When Si–O bond cleavage by aqueous HF2⁻ in the low-k organosilicate cluster model Si(CH3)2(OH)-OSi(OH)3 (3 further explicit waters, etchant at 1 mol/L, direct path with no adduct) is calculated with ωB97M-V/C-PCM//B3LYP-D4 (remark: this method missed its lab check; the change with temperature is unreliable; a lower path may exist), the per-bond log10 TST rate (rate in s⁻¹) for 1 M etchant at T = 80 °C is -0.8.